Computed values

| Crystal | Symmetry | Theory | Result |
|---|---|---|---|
| Ti3Pd2Sn3 | P-62m, hexagonal | r2SCAN | mean Bader basin volume (Ti) 11.4 Å³; mean Bader basin volume (Pd) 20.5 Å³; mean Bader basin volume (Sn) 23.8 Å³ |
| Cu2CdGeSe4 | Pmn21 | r2SCAN | mean Bader basin volume (Cu) 15.4 Å³; mean Bader basin volume (Cd) 21.5 Å³; mean Bader basin volume (Ge) 16.5 Å³; mean Bader basin volume (Se) 29.0 Å³ |
| ScPdPtIn | F-43m, cubic | r2SCAN | mean Bader basin volume (Sc) 10.2 Å³; mean Bader basin volume (Pd) 19.6 Å³; mean Bader basin volume (Pt) 23.6 Å³; mean Bader basin volume (In) 16.4 Å³ |
| NaPdGaO4 | Imma | r2SCAN | mean Bader basin volume (Na) 8.3 Å³; mean Bader basin volume (Pd) 11.7 Å³; mean Bader basin volume (Ga) 7.4 Å³; mean Bader basin volume (O) 13.4 Å³ |
| Cu2SnS3 | Cc | r2SCAN | mean Bader basin volume (Cu) 13.9 Å³; mean Bader basin volume (Sn) 19.1 Å³; mean Bader basin volume (S) 24.4 Å³ |
| NaCu4As2 | R-3m, rhombohedral | r2SCAN | mean Bader basin volume (Na) 9.7 Å³; mean Bader basin volume (Cu) 12.8 Å³; mean Bader basin volume (As) 26.3 Å³ |
| Mg6Ag5Sn | Immm, orthorhombic | r2SCAN | mean Bader basin volume (Mg) 6.4 Å³; mean Bader basin volume (Ag) 30.3 Å³; mean Bader basin volume (Sn) 35.9 Å³ |
| Cu2SiSe3 | Cc, monoclinic | r2SCAN | mean Bader basin volume (Cu) 15.0 Å³; mean Bader basin volume (Si) 10.1 Å³; mean Bader basin volume (Se) 28.0 Å³ |
| Ca2MgZn4Al3 | P-4m2, tetragonal | r2SCAN | mean Bader basin volume (Ca) 14.9 Å³; mean Bader basin volume (Mg) 7.4 Å³; mean Bader basin volume (Zn) 27.1 Å³; mean Bader basin volume (Al) 18.3 Å³ |
| Cs5AgSb2 | R-3m | r2SCAN+rVV10 | mean Bader basin volume (Cs) 41.2 Å³; mean Bader basin volume (Ag) 33.5 Å³; mean Bader basin volume (Sb) 59.0 Å³ |
| As2TeSe6 | C2/m, monoclinic | r2SCAN+rVV10 | mean Bader basin volume (As) 16.3 Å³; mean Bader basin volume (Te) 21.0 Å³; mean Bader basin volume (Se) 27.5 Å³ |
| TlHgCoCl5 | C2/c, monoclinic | r2SCAN+U+rVV10 | mean Bader basin volume (Tl) 30.8 Å³; mean Bader basin volume (Hg) 20.4 Å³; mean Bader basin volume (Co) 13.0 Å³; mean Bader basin volume (Cl) 30.5 Å³ |
| Ag3TeSe2 | P21/m, monoclinic | r2SCAN+rVV10 | mean Bader basin volume (Ag) 20.4 Å³; mean Bader basin volume (Te) 30.9 Å³; mean Bader basin volume (Se) 26.8 Å³ |
| HfMn2Ge2 | I4/mmm, tetragonal | r2SCAN | mean Bader basin volume (Hf) 15.0 Å³; mean Bader basin volume (Mn) 12.4 Å³; mean Bader basin volume (Ge) 18.7 Å³ |
| Cs2KAmCl6 | Fm-3m, cubic | r2SCAN+rVV10 | mean Bader basin volume (Cs) 43.5 Å³; mean Bader basin volume (K) 18.7 Å³; mean Bader basin volume (Am) 19.1 Å³; mean Bader basin volume (Cl) 37.2 Å³ |
| Sc2Fe3Si5 | P4/mnc | r2SCAN | mean Bader basin volume (Sc) 10.4 Å³; mean Bader basin volume (Fe) 12.7 Å³; mean Bader basin volume (Si) 14.9 Å³ |
| Y2RhIrGa | Imm2, orthorhombic | r2SCAN | mean Bader basin volume (Y) 15.4 Å³; mean Bader basin volume (Rh) 24.2 Å³; mean Bader basin volume (Ir) 27.4 Å³; mean Bader basin volume (Ga) 17.7 Å³ |
| Cd4AsTe2I | I-42m, tetragonal | r2SCAN+rVV10 | mean Bader basin volume (Cd) 25.0 Å³; mean Bader basin volume (As) 33.9 Å³; mean Bader basin volume (Te) 44.7 Å³; mean Bader basin volume (I) 47.9 Å³ |
| SnSb7 | Pm, monoclinic | r2SCAN+rVV10 | mean Bader basin volume (Sn) 27.6 Å³; mean Bader basin volume (Sb) 30.9 Å³ |
| CaMnF4 | C2/c, monoclinic | r2SCAN+U | mean Bader basin volume (Ca) 11.2 Å³; mean Bader basin volume (Mn) 10.4 Å³; mean Bader basin volume (F) 14.2 Å³ |
| Sr4PbPt4O11 | P-1, triclinic | r2SCAN | mean Bader basin volume (Sr) 16.1 Å³; mean Bader basin volume (Pb) 25.8 Å³; mean Bader basin volume (Pt) 15.1 Å³; mean Bader basin volume (O) 12.4 Å³ |
| La2Ru2In | Immm, orthorhombic | r2SCAN | mean Bader basin volume (La) 22.7 Å³; mean Bader basin volume (Ru) 24.5 Å³; mean Bader basin volume (In) 24.1 Å³ |
| Sc3Hf3FeTe2 | Amm2, orthorhombic | r2SCAN | mean Bader basin volume (Sc) 12.8 Å³; mean Bader basin volume (Hf) 20.8 Å³; mean Bader basin volume (Fe) 23.5 Å³; mean Bader basin volume (Te) 33.4 Å³ |
| C4H5AgN4S2 | P-1, triclinic | r2SCAN+rVV10 | mean Bader basin volume (Ag) 20.9 Å³; mean Bader basin volume (C) 8.9 Å³; mean Bader basin volume (N) 14.5 Å³; mean Bader basin volume (H) 5.4 Å³; mean Bader basin volume (S) 27.0 Å³ |
| Fe6ZnGe | P-6m2, hexagonal | r2SCAN | mean Bader basin volume (Fe) 11.6 Å³; mean Bader basin volume (Zn) 12.4 Å³; mean Bader basin volume (Ge) 15.3 Å³ |
| Na2Rh2GeSe6 | C2/m, monoclinic | r2SCAN | mean Bader basin volume (Na) 10.1 Å³; mean Bader basin volume (Rh) 15.4 Å³; mean Bader basin volume (Ge) 13.5 Å³; mean Bader basin volume (Se) 30.2 Å³ |
| CuAu8Sn2 | Immm, orthorhombic | r2SCAN | mean Bader basin volume (Cu) 10.9 Å³; mean Bader basin volume (Au) 19.9 Å³; mean Bader basin volume (Sn) 19.0 Å³ |
| CsPHS3 | Cm, monoclinic | r2SCAN+rVV10 | mean Bader basin volume (Cs) 37.3 Å³; mean Bader basin volume (P) 10.9 Å³; mean Bader basin volume (H) 4.4 Å³; mean Bader basin volume (S) 32.1 Å³ |
| CuMgF6 | R-3, rhombohedral | r2SCAN | mean Bader basin volume (Cu) 6.3 Å³; mean Bader basin volume (Mg) 4.6 Å³; mean Bader basin volume (F) 13.2 Å³ |
| Sc3Pd2Ag | P4/mmm, tetragonal | r2SCAN | mean Bader basin volume (Sc) 11.3 Å³; mean Bader basin volume (Pd) 25.5 Å³; mean Bader basin volume (Ag) 26.3 Å³ |
| La6Si2PBr3 | C2/m | r2SCAN+rVV10 | mean Bader basin volume (La) 25.0 Å³; mean Bader basin volume (Si) 35.1 Å³; mean Bader basin volume (P) 32.2 Å³; mean Bader basin volume (Br) 34.5 Å³ |
| C3H8AgN5O2 | P21, monoclinic | r2SCAN+rVV10 | mean Bader basin volume (Ag) 22.5 Å³; mean Bader basin volume (C) 7.5 Å³; mean Bader basin volume (O) 16.1 Å³; mean Bader basin volume (N) 15.5 Å³; mean Bader basin volume (H) 3.1 Å³ |